Computed values

(100)-oriented Si0.5Ge0.5 in the 2×1 dimer reconstruction with one chemisorbed H at every dimer atom, Cl atom (in Cl3In; bonded to In, and to Si of the surface) of reacted InCl3 (inserted into a surface Ge-Si bond), coverage 0.82 per nm²
functional: r2SCAN on r2SCAN+rVV10 geometries
remark: one random arrangement of the alloy; other products may be lower
atoms-in-molecules (AIM) charge on Cl in the ground state: -0.73 e
Bader charge of Cl with the core hole (hole charge included): -0.04 e
ΔN_Bader of the adsorbate (core-hole state minus ground state, overestimates charge transfer): 0.28

O vacancy plus H close to the interface between orthorhombic-phase Hf0.5Zr0.5O2(100) and amorphous SiO2, 1.9 Å into the amorphous SiO2 from interface 1
functional: HSE
remark: one site in one model
total spin magnetisation in charge state -1: 0.00 μB
minimum bond length at the H atom (H–Si bond), charge state -1: 1.510 angstrom
q_IAO(H), charge state -1: -0.15 e

subsurface P interstitial in Ru(10-11), 1.5 P atoms/nm², most stable site 2.15 to 4.3 Å deep
functional: rev-vdW-DF2
remark: metastable, as a structure with a displaced host atom lies over 1 eV lower
greatest distance moved by a host atom: 0.37 angstrom
host-lattice strain energy: 3.01 eV

adsorbate-free monoclinic ZrO2(001) surface, ordered monolayer of the carboxylic acid C5H10O2 (R-COOH → RCOO* + H*, R = butyl, H* on a surface anion)
functional: r2SCAN+rVV10 on rev-vdW-DF2 geometries
remark: not checked against measurements; the surface may rebuild to a lower form; a small difference, which magnifies errors; at one density or more, includes a rearrangement of the surface
grafting energy per additional molecule between grafting densities of 2.48 and 3.73 nm⁻² (negative = favourable): -2.3 eV

the aqueous cleavage of the Si-Si bond of SiH2(NH2)-SiH3 (a cluster model of silicon-rich nitride) by F⁻, 3 further explicit waters, etchant at 1 mol/L, associative path
functional: DLPNO-CCSD(T)/CBS//B3LYP-D4 plus ωB97M-V/SMD solvation
remark: this method missed its lab check
overall free-energy barrier ΔG‡ (25 °C, largest climb from the reactants or any earlier minimum): 78.3 kJ mol⁻¹
log10 of the per-bond transition state theory rate in s⁻¹ at 25 °C in 1 M etchant: -0.9

reactant complex of the gas-phase abstraction Ti(CH3CH(CH3)O)4 + H → Ti(CH3CH(CH2)O)(CH3CH(CH3)O)3 + H2, doublet
functional: ωB97X-D3(BJ)
length of the C–H bond that is cleaved in the reaction: 1.10 angstrom
MBO of the C–H bond that breaks in the reaction: 0.97
H–H distance (bond formed in the reaction): 2.98 angstrom
H–H Mayer bond order (bond formed in the reaction): 0.00

H adatom on Rh(111) with 2.5 Me-amd per nm² preadsorbed, 1.57 nm² cell, Me-amd: N,N'-dimethylacetamidinate
functional: RPBE//rev-vdW-DF2
remark: the same calculation in rev-vdW-DF2 missed its lab check on clean surfaces; the clean surface's cell may differ in width
change in adsorption energy relative to the clean surface (positive = weaker binding): 0.03 eV

wurtzite ZnO in P63mc, Cu on Zn's site next to Na on Zn's site, charge -1, spin 1/2, about Cs symmetry, nucleus: Na with 4 O at 2.18 to 2.22 Å, part of the defect, 3.11 Å from the atom with the most spin
functional: r2SCAN on HSE06 geometries
²³Na NQCC: -0.45 MHz
integrated spin magnetization in the atom's Voronoi volume: 0.001 electrons

amorphous indium gallium oxide with an atomic In:Ga ratio of 1:1, O atom (neighbours Ga at 1.87 Å (which has 4 O), Ga at 1.92 Å (5 O), Ga at 2.01 Å (5 O)), defect-free, quenched sample 7, 1 eV broadening, energy scale calibrated to ZnO's measured peak
functional: LAK with a full core hole on r2SCAN geometries
remark: such values missed their lab check; a learned potential made the glass
O K-edge absorption onset at a cross section of 0.25 Mb: 532.86 eV
centre of gravity of the oxygen K-edge X-ray absorption spectrum over 528–548 eV: 538.62 eV
1st peak energy in O K-XANES (of 3 peaks): 534.8 eV
O K-edge absorption peak energy (2nd of 3 peaks): 538.3 eV
photon energy at the 3rd of 3 O K-edge absorption maxima: 541.9 eV

reaction MoHF4* + H* → MoF4* + H2* on the Mo(110) surface
functional: harmonic transition-state theory on RPBE//rev-vdW-DF2
remark: only an estimate, as no saddle converged
log10 k_fwd (s⁻¹ per site, unit coverages) at 200 °C: 7.3
log10 k_fwd (s⁻¹ per site, unit coverages) at 300 °C: 8.3
log10 k_fwd (s⁻¹ per site, unit coverages) at 400 °C: 9.0
log10 kb (s⁻¹ per site, unit coverages) at 300 °C: 12.7

Ti diffusion along the Σ11 (113)[1-10] symmetric tilt grain boundary in fcc Cu
functional: RPBE
remark: the same calculation in r2SCAN missed its lab check
migration energy of the Ti–vacancy pair on Cu sites along [1-10]: 0.54 eV
migration energy of the Ti–vacancy pair on Cu sites along [33-2]: 0.90 eV

MgO in Fm-3m, recoiling Mg atom, bonded to 6 O, 184-atom cell at 0 K, kicked along [-1 0.09 0.76], 37° from pointing at a bonded neighbour, on a line that passes 0.5 Å from the Mg atom 2.9 Å ahead
functional: r2SCAN molecular dynamics
remark: this method missed its lab check in oxides; the damage is inferred, as a replacement chain ran right across the periodic cell; from the kinematics of one head-on collision with a free atom
threshold Xe ion energy for any lasting displacement damage: 134 eV
knock-on threshold Eth (incident electron energy, any stable defect): 520 keV

orthorhombic MgZnO2 in Pmc2_1, Cd substitutional on Zn (CdZn), an ordered alloy
functional: DD-RSH-CAM
remark: not converged with the cell's size; the host's gap may be too wide
E(1+/0) - E_VBM: 1.14 eV
E_CBM - E(1+/0): 4.59 eV

amorphous indium zinc oxide with an atomic In:Zn ratio of 1:2, O atom (bonded to 3 In and 2 Zn; 3.19 Å from the defect) at an O vacancy (charge +2; the missing O was bonded to 2 In and 1 Zn; nearest metals In at 2.1 Å, Zn at 2.2 Å, In at 2.3 Å, Zn at 2.6 Å and Zn at 3.2 Å)
functional: HSE06 on r2SCAN geometries
remark: such values missed their lab check; a learned potential made the glass
¹⁷O quadrupolar coupling constant C_Q: -3.36 MHz

gaseous ZrF3(NMe2), name: (dimethylamido)trifluorozirconium
functional: binary-encounter-Bethe (BEB) theory on G0W0 levels//ωB97X-D3(BJ)
remark: not checked against measurements
electron-impact TICS at 70 eV: 15.0 Å²
electron-impact TICS at 100 eV: 15.4 Å²
electron-impact TICS at 200 eV: 13.1 Å²
electron-impact TICS at 500 eV: 8.20 Å²
electron-impact TICS at 1000 eV: 5.10 Å²

cubic Mo3Si (trimolybdenum silicide) in Pm-3n, freestanding NW (wire axis ∥ [110], D = 0.43 nm), 7 atoms per repeat, as Mo5Si2, 300 K, current along the wire
functional: PBEsol + non-self-consistent spin-orbit coupling on rescaled r2SCAN geometries
remark: not checked against measurements; functionals differ widely on its moments; gapped, so only thermal carriers conduct and the value is very unsure
ballistic Landauer conductance: 0.0001 G₀
ballistic conductance per unit area: 0.000 ×10¹⁵ S/m²
ballistic conductance per unit area relative to bulk: 0.000
(σ/τ)/(σ/τ)_bulk at equal constant τ: 0.000

amorphous In2O3, O atom (bonded to 4 In; to 3 In without the defect; 3.31 Å from the defect) at interstitial H (charge -1; as a hydroxyl; nearest metals In at 2.3 Å, In at 2.6 Å, In at 2.7 Å, In at 2.9 Å and In at 3.0 Å)
functional: r²SCAN
remark: not checked against measurements; a learned potential made the glass; metals trap two of the electrons, and in HSE06 such forms are almost never as stable as charge +1; includes a lasting rearrangement of the glass; without the cell's charged background, about 0.2 eV higher per unit of positive charge; with the core hole its sign may differ
initial-state O 1s binding energy relative to the average for oxygen in the defect-free film: 0.12 eV
ΔEB(O 1s, initial state) with respect to the same site in the defect-free cell: 0.08 eV

Ni(111) (clean surface), ordered monolayer of the thiol C12H10S (R-SH → RS* + ½ H2, R = biphenyl-4-yl), 3.85 molecules per nm², 2 per cell
functional: rev-vdW-DF2
remark: this kind of calculation missed its lab check; such changes were mostly too negative
work function difference (coated minus uncoated): -1.49 eV

bare Si(001) slab with the (2×1) reconstruction, band of the Si-H stretch of SiH bonded to B, two Si and Sn (one mode per cell) at the reacting site after the step BH3(g) → BH2* + H* (at the two atoms of one dimer (bare Si and bare Sn)), 2.4 nm² cell
functional: GGA-PBEsol
remark: not checked against measurements; the product may have lower forms
IR intensity per cell with the field normal to the surface: 3.5 km/mol

alpha-quartz silica, Ga substitutional on Si complexed with a S substitutional on O (GaSi–SO), charge 0, spin 1/2, about C1 symmetry, nucleus: O with 1 Si at 1.59 Å and 1 Ga at 1.79 Å, 2.89 Å from the atom with the most spin
functional: HSE
¹⁷O isotropic hyperfine coupling constant: -14.3 MHz
axial component of the ¹⁷O hyperfine tensor, (A∥ − A_iso)/2: -7.98 MHz
eQV_zz/h at the ¹⁷O nucleus: -4.63 MHz
asymmetry parameter η: 0.32
integrated spin magnetization in the atom's Voronoi volume: 0.046 electrons
s-orbital spin population in the atom's PAW sphere: 0.002 electrons

a-SiO2 on a-InGaZnO4, O atom (bonded to 2 Si at 1.60 to 1.63 Å with an angle of 158°; 4.6 Å from the defect's centre; 1.3 Å into the amorphous SiO2 from the interface) at an O vacancy with added F (charge +1; 5.7 Å into the amorphous SiO2 from the interface) in a stack
functional: HSE06 ΔSCF
remark: atoms' shifts narrowly missed their lab check; one small model of the interface; includes this model's interface dipole
core-level shift (CLS) of O 1s from its mean binding energy inside the pristine (defect-free) amorphous InGaZnO4: 1.61 eV

(100) LiF surface, ligand transfer F* + Hacac → acac* + HF, which hands acac to a top Li atom (originally bonded to 5 F), 1.18 nm² cell
functional: HSE06-D3(BJ)//r2SCAN+rVV10
remark: r2SCAN+rVV10 missed its lab check on barriers; a higher saddle may lie on the way; a lower path may exist; the barrier may be largely the molecule's release from another site; the saddle may be that of another motion
intrinsic barrier from the adsorbed state: 2.13 eV
ETS relative to the separated reactants: 1.34 eV

hydroxylated m-HfO2(001) surface at a bridging OH coverage of 7.6 nm⁻², band of the symmetric Mo-O stretch of O bonded to two Hf and Mo (one mode per cell) at the reacting site after the step O-H* + O-MoO2Cl* → (O)2MoO2* + HCl (earlier: MoO2Cl2 binds at O-H and loses Cl as HCl), 1.1 nm² cell
functional: r2SCAN+rVV10
remark: the product may have lower forms
bond length averaged over the stretching bonds: 1.955 angstrom
interatomic force constant along the bond axis, from the Cartesian Hessian: 12.2 eV/Å²
weight of the assigned motion in the band: 53 %

corundum (aluminum oxide), C substitutional on O complexed with a Mg substitutional on Al (CO–MgAl), charge -1, spin 1, about C1 symmetry, nucleus: Mg with 5 O at 1.93 to 2.17 Å and 1 C at 2.20 Å, part of the defect, 2.2 Å from the atom with the most spin
functional: HSE
remark: the isotropic part lacks core polarization
isotropic hyperfine constant a(²⁵Mg): -6.46 MHz
anisotropic ²⁵Mg hyperfine coupling constant b (A∥ = a + 2b): -1.31 MHz

aqueous-phase silicon–nitrogen bond hydrolysis assisted by H2SO4 in silicon nitride modeled as the Si(OH)3-NHSiH3 cluster, 3 further explicit waters, etchant at 1 mol/L, its parts already together, associative path
functional: ωB97M-V/SMD//B3LYP-D4
remark: this method missed its lab check
Eel(reactant complex) − Eel(separated reactants): -52.3 kJ mol⁻¹

the aqueous conversion of [VOF(OH)2(H2O)]⁻ (distorted trigonal bipyramidal, doublet) to [VOF(OH)2]⁻ (tetrahedral, doublet), balanced by liquid water
functional: PBE0-D3(BJ)/SMD//B3LYP-D4 with no outer waters
remark: not checked against measurements
ΔG⦵ at 25 °C: 10.4 kJ mol⁻¹

bare β-Si3N4(10-10), In atom (in CH3In; bonded to C, and to 2 N of the surface) of reacted InMe3 (split into CH3In (on N) and 2 × CH3 (on Si)), coverage 0.76 per nm²
functional: r2SCAN ΔSCF on r2SCAN+rVV10 geometries
remark: not checked against measurements; other products may be lower
BE(In 3d5/2) − BE(In 3d5/2, In bonded to 3 C in gaseous InMe3): 0.96 eV
ΔEIS(In 3d5/2) relative to In bonded to 3 C in gaseous InMe3: 2.34 eV
final-state effect on the In 3d5/2 core-level binding-energy shift relative to In bonded to 3 C in gas-phase In(CH3)3: -1.38 eV

a-InGaZnO (In:Ga:Zn = 1:4:1), O atom (bonded to 3 Ga at 1.82 to 1.93 Å), defect-free, quenched sample 8
functional: LAK on r2SCAN geometries
remark: such values missed their lab check; a learned potential made the glass
¹⁷O quadrupolar coupling constant C_Q: 4.53 MHz

Ga-doped wurtzite CdS (P6₃mc) with 6.25% of the Cd sites replaced by Ga (1.2×10²¹ cm⁻³), periodic array of neutral dopants, at the undoped r2SCAN+rVV10 lattice
functional: r²SCAN
remark: not checked against measurements
average linear lattice strain if the cell were allowed to relax: -0.129 %
strain along the c axis if the cell were allowed to relax: -0.174 %
relative change in lattice parameter perpendicular to c at zero stress: -0.107 %
linear lattice strain per unit dopant concentration: -1.03 Å³
computed strain-induced band-gap shift (dopant lattice strain only): 0.011 eV

TiO2/GeO2 superlattice (anatase structure, (001) orientation), 5 and 1 cation planes in turn, stress-free
functional: HSE06 on r2SCAN+rVV10 geometries
remark: not checked against measurements
energy relative to 0.833 anatase TiO2 + 0.167 rutile GeO2: 60.1 meV per formula unit

a Ge vacancy near the interface of SiO2 on Ge(001), 4.9 Å into the Ge from interface 1, at a site bonded to 4 Ge
functional: HSE
remark: one site in one model
total spin magnetisation in charge state -1: 1 μB
R_min(Ge-Ge) across the vacancy (charge -1): 3.05 angstrom
Hirshfeld spin moment of the Ge atom carrying the most spin, charge state -1: 0.34 μB

clean InN(11-20), reaction GeH4(g) → GeH3* + H* (dissociative adsorption; GeH3 goes to the N atom and H to the In atom) at two bonded surface atoms (bare In and bare N), 1.40 nm² cell
functional: r2SCAN+rVV10
QTAIM (Bader) charge of the reacting N atom at the transition state: -1.50 e
QTAIM (Bader) charge of the reacting In atom at the transition state: 1.47 e
QTAIM (Bader) charge of the reacting Ge atom at the transition state: 1.53 e
QTAIM (Bader) charge of the reacting H atom at the transition state: -0.42 e